Computed values

tetragonal Pd5CdSe [P4/mmm], r2SCAN structure by r2SCAN + spin-orbit coupling + Boltzmann transport with a constant mean free path (remark: the same calculation in r2SCAN missed its lab check; a component's sign depends on the scattering that is assumed) => ordinary weak-field Hall coefficient at 295 K (negative if electron-like) (field along a) 4.26 ×10⁻¹⁰ m³/C, ordinary weak-field Hall coefficient at 295 K (negative if electron-like) (field along c) -6.30 ×10⁻¹⁰ m³/C, ordinary weak-field Hall coefficient at 295 K (negative if electron-like) (averaged over directions) 0.740 ×10⁻¹⁰ m³/C
the reaction CH3C* → CH2C* + H* on Mo(111) by rev-vdW-DF2 (remark: not checked against measurements) => reaction energy (each species adsorbed separately) -0.29 eV
non-crystalline In–Ga–Zn oxide with [In]:[Ga]:[Zn] = 1:1:2, O atom (bonded to 1 Ga and 3 Zn at 1.97 to 2.05 Å), defect-free, quenched sample 5 by r²SCAN (remark: such values missed their lab check; a learned potential made the glass) => quadrupole coupling C_Q of ¹⁷O -3.08 MHz, field-gradient asymmetry η 0.81
non-crystalline In–Ga–Zn oxide with [In]:[Ga]:[Zn] = 4:2:3, In atom (neighbours O at 2.11, 2.13, 2.14, 2.15 and 2.16 Å; nearest metal Zn at 3.03 Å; 3.25 Å from the defect) at an O vacancy (charge +1; the missing O was bonded to 1 In, 1 Ga and 1 Zn; nearest metals Ga at 1.7 Å, In at 2.0 Å, Zn at 2.3 Å, In at 3.2 Å and Zn at 3.4 Å) by r²SCAN (remark: a learned potential made the glass; this form is never the stable one in HSE06) => net s spin on the atom (in its PAW sphere) -0.001 electrons, net p spin on the atom (in its PAW sphere) -0.001 electrons, net d spin on the atom (in its PAW sphere) 0.000 electrons
SiO2 in a low-density amorphous state, one Ne atom, at one cell's lowest site, centred 3 Å from the nearest atom of the undisturbed glass, closest contact Ne to O 3.01 Å by r2SCAN+rVV10 (remark: not checked against measurements; the glass is a bond-switching model) => solution energy (from the free gas, negative if bound) -0.14 eV, zero-point correction to the solution energy 0.01 eV
low-density amorphous InGaZnO4 (5.53 g/cm³), Ga atom (bonded to 4 O; 2.65 Å from the defect) at interstitial H (charge -1; as H on metal; nearest metals Zn at 1.8 Å, In at 1.9 Å, Ga at 2.6 Å, Zn at 2.7 Å and Ga at 3.4 Å) by LAK on r2SCAN geometries (remark: such values missed their lab check; a learned potential made the glass; usually not the lowest form at this charge) => quadrupole coupling C_Q of ⁷¹Ga -23.1 MHz
SiHCl3* → SiHCl2* + Cl* on Ir(111) by harmonic transition-state theory on r2SCAN+rVV10//rev-vdW-DF2 (remark: the same calculation in rev-vdW-DF2 missed its lab check on barriers; it probably has a faster way to split; the saddle is mainly another motion than the bond's breaking) => log10 of the forward rate constant in s⁻¹ (200 °C) 7.1, log10 of the forward rate constant in s⁻¹ (300 °C) 7.9, log10 of the forward rate constant in s⁻¹ (400 °C) 8.5, log10 of the backward rate constant in s⁻¹ (300 °C, per site at unit coverages) -5.7, log10 of the reaction probability per collision from the gas (300 °C) -2.8
N + W system (two neutral atoms in free space), lowest electronic state found, head-on collision, by centre-of-mass energy by scalar-relativistic ωB97M-V (remark: not checked against measurements; lacks spin-orbit coupling, which matters here) => distance of closest approach (at 1 eV) 1.299 Å, distance of closest approach (at 3 eV) 1.265 Å, distance of closest approach (at 10 eV) 1.180 Å, distance of closest approach (at 30 eV) 1.043 Å, distance of closest approach (at 100 eV) 0.850 Å
free-standing (001) slab of monoclinic (P21/c) HfO2 with 6 cation layers, in-plane lattice relaxed, with areas as cut, bare by HSE06 on r2SCAN+rVV10 geometries (remark: this method missed its lab check; the k-mesh can miss a band edge) => ionisation energy (from the bulk band edge, mean of both faces) 8.79 eV
Na + S system (two neutral atoms in free space), lowest electronic state found, the interaction energy over the bare nuclei's repulsion by scalar-relativistic r2SCAN (remark: not checked against measurements) => screening function (0.125 Å apart) 0.448, screening function (0.15 Å apart) 0.396, screening function (0.2 Å apart) 0.311, screening function (0.25 Å apart) 0.244, screening function (0.3 Å apart) 0.195, screening function (0.35 Å apart) 0.160
molecular O2 interstitial defect in amorphous GaZnO (Ga/Zn = 1/1), at a site beside a void where it rests at charge 0 as a triplet O2 molecule, with O bonded to no metal, and O bonded to no metal by HISS (remark: a learned potential made the glass; not checked against measurements, and a related check on crystals missed; one site in one model) => transition level below conduction band (0/-1) 1.03 eV
gas-phase dissociative ionization e⁻ + Cu(hfac)(vtms) → Cu(vtms) + hfac⁺ (rearranged) + 2 e⁻, hfac: hexafluoroacetylacetonato, vtms: vinyltrimethylsilane by ωB97M-V//ωB97X-D3(BJ) (remark: not checked against measurements) => thermochemical threshold energy at 0 K 15.14 eV
gaseous InEt by PBE0-D3(BJ) => In-C distance (centre to ligand) 2.249 Å, intrinsic atomic orbital charge on the central In 0.39 e, Bader charge on the central In 0.50 e
amorphous Al2O3 with 7.2 OH/nm², reaction [C4H9O3P]H* + Ru(EtCp)2 → [C4H9O3P]Ru(EtCp)* + EtCpH (Ru(EtCp)2 = bis(ethylcyclopentadienyl)ruthenium) at a full inhibitor layer of butylphosphonic acid (bound by BuPO3H2 + OH* → PC4H10O3* + H2O; 5.4 per nm²), 1.11 nm² cell by ωB97M-V//r2SCAN+rVV10 (remark: not checked against measurements; one patch of a glass that a learned potential made; the reference layer relaxed to a lower form; the separated products may be too high; the slab has a lower form) => reaction energy (from the separated reactants to the separated products) 2.53 eV
polar orthorhombic (Pca21) ZrO2, clamped to the polar phase's (001) plane at +2% biaxial strain, in its own lowest orientation by r²SCAN (remark: not checked against measurements) => energy relative to the polar Pca21 film -11.4 meV per formula unit
Rh (fcc) sigma-9 (114)[1-10] symmetric tilt boundary containing P, one solute atom per 1.23 nm² by r²SCAN (remark: not checked against measurements; the host has moments that may be an artifact; the fracture surfaces are metastable) => free-surface segregation energy from a substitutional site in bulk Rh (negative if bound) (solute at its most stable site on either fracture surface) -2.62 eV